First-principles data

Formula & Space group & System & lab value & Theory & Remark & Result \\
\hline
La3ScZn4 (110) & P4/mmm & 12.3 Å film & - & HSE03 & - & electronic density of states near the Fermi level (within about 0.2 eV) 0.825 states/eV per atom \\
RhIn2 & Fm-3m & (311) surface, 11.4 Å film & - & r²SCAN+SOC & - & surface energy 1.25 J/m² \\
GaSeF & Pnnm & 2D sheet, 1 layer & - & SevenNet-l3i5+D3(BJ) (machine-learned potential) & - & ΔE_f -1.36 eV atom⁻¹ \\
Pt2Cu5 & C2/c & - & - & r²SCAN & - & shortest interatomic distance 2.507 Å \\
Mg4ScZn5 (110) & P4/mmm & 4.6 Å film & - & HSE & doubtful: the cells may differ in a second way, such as a distortion that only some of them made, so their differences needn't come from the stated change & vacuum work function 3.62 eV \\
CrPt7 & Fm-3m & - & - & HSE & - & electronic density of states near the Fermi level (within about 0.4 eV) 0.874 states/eV per atom; maximum spin magnetic moment on a single atom 3.648 μB \\
RbY2TlS4 & P-6m2 & (11-20) surface, 10.0 Å film & - & GGA-PBEsol & - & ionization potential 4.21 eV \\
Ti3Mo2Co (101) & P4/mmm & 11.6 Å film & - & GGA-PBEsol & - & electronic density of states near the Fermi level (within about 0.2 eV) 1.169 states/eV per atom; maximum spin magnetic moment on a single atom 0.000 μB \\
Mn4ZnGaC2 & P-6m2 & neutral Mn_Ga center, 32-atom cell & - & r²SCAN+rVV10 & - & electronic density of states near the Fermi level (within about 0.4 eV) 0.403 states/eV per atom; near-E_F spin polarization -29.20 %; net magnetic moment of the simulation cell (spin only) 43.06 μB; maximum spin magnetic moment on a single atom 3.933 μB \\
Au2Ag7 & P-31m & - & - & r²SCAN & doubtful & electronic density of states near the Fermi level (within about 0.4 eV) 0.279 states/eV per atom \\
2H-NbS2 & P6_3/mmc & Sb_Nb center, 1 in 8 & - & GFN1-xTB (tight binding) & doubtful: it relaxed to a cell whose proportions differ from the given one's by over 8% & electronic density of states near the Fermi level (within about 0.4 eV) 0.880 states/eV per atom \\
BaPbI & - & neutral Vac_I center in a sheet, 24-atom cell & - & HSEsol & doubtful & net magnetic moment of the simulation cell (spin only) 1 μB \\
CoRu3Ni3 & Imm2 & - & - & GGA-PBEsol & - & net spin moment 0.29 μ_B/atom \\
Sr2Ir4GeSb3 & P-4m2 & neutral Ge_Ir center (site 3 of 3), 30-atom cell & - & r²SCAN+SOC & - & electronic density of states near the Fermi level (within about 0.4 eV) 0.487 states/eV per atom \\
MgCdS2 (100) & P-4m2 & 14.2 Å film & - & HISS & - & calculated energy band gap 3.58 eV \\
Hf2Ni2Ga & - & (101)-oriented slab, about 12 Å thick (on the ordered crystal's own axes), with Co for the outermost Ni & - & GGA-PBEsol & - & average nearest-neighbor distance 2.497 Å; z_max − z_min of the atomic positions 10.97 Å; distance from a substituent to the closest unsubstituted atom of the slab 2.404 Å \\
InGa5PSb5 & P3m1 & Zn_Ga center (site 1 of 5), 1 in 20 & - & r²SCAN & doubtful: the moment doesn't fit the electron count, so bands are partly filled on this k-mesh & net magnetic moment of the simulation cell (spin only) 0.736 μB; maximum spin magnetic moment on a single atom 0.056 μB \\
Sr2Ca2SbBiO (100) & I4mm & 9.5 Å film & - & DFT-LDA & - & CBM depth below vacuum 1.94 eV \\
Zn2Ga3In3 & C2/m & - & - & HSE & - & calculated energy band gap 0.00 eV \\
Fr2WBr6 & Fm-3m & (111) surface, 12.3 Å film & - & BEEF-vdW & - & surface energy 0.13 J/m² \\
InGaAl2P4 & I-4 & neutral P_i center, 32-atom cell, from the pure elements & - & GGA-PBEsol & - & energy of formation 3.06 eV \\
MgAgSn (110) & F-43m & 4.6 Å film & - & r²SCAN+SOC & - & vacuum work function 4.22 eV \\
YPt2In (010) & P2_1/m & 8.7 Å film & - & r²SCAN & - & average nearest-neighbor distance 2.772 Å; distance between the top and bottom atomic planes of the slab 6.649 Å; shortest interatomic distance 2.724 Å \\
In2Al2PAs3 (11-20) & P3m1 & 6.2 Å film & - & HSE & - & average nearest-neighbor distance 2.465 Å; distance between the top and bottom atomic planes of the slab 4.852 Å; shortest interatomic distance 2.297 Å \\
Cs3H2F & P-3m1 & - & - & r²SCAN & - & unit cell dimension a 4.398 Å; c 10.86 Å \\
CrMoFe & Cmmm & - & - & vdW-DF & doubtful: it includes the strain energy of another functional's geometry & E_mix (ref. Cr2Fe and Mo2Fe, both Fmmm) -34.53 meV/atom \\
IrP2 & P2_1/c & Sb_P center (site 2 of 2), 6.25% Sb & undoped IrP2 (arsenopyrite, P21/c): optical gap 1.0 eV (powder, 295 K, approximate, diffuse reflectance) & r²SCAN+D3(BJ) & - & calculated largest spacing between adjacent energy levels near the Fermi level 0.601 eV; calculated energy separation between the highest filled and lowest empty states 0.601 eV \\
ZrPd5Ag2 (100) & I4/mmm & 6.0 Å film & - & EV93 & - & electronic density of states near the Fermi level (within about 0.2 eV) 0.509 states/eV per atom \\
MoPtNi2 (100) & I4/mmm & 9.3 Å film & - & DFT-LDA & - & electronic density of states near the Fermi level (within about 0.2 eV) 0.998 states/eV per atom \\
AuBi & - & (110)-oriented slab, about 10 Å thick, with Ag for the outermost Au & - & HSE & - & calculated energy band gap 0.00 eV \\
BaCoO3 & Cmcm & (100) surface, 8.5 Å film & - & r²SCAN & - & electronic density of states near the Fermi level (within about 0.2 eV) 0.175 states/eV per atom; near-E_F spin polarization 49.37 %; maximum spin magnetic moment on a single atom 1.984 μB \\
AmCl3 (0001) & P6_3/m & 8.2 Å film & - & LDA+U & - & ionization potential 7.10 eV \\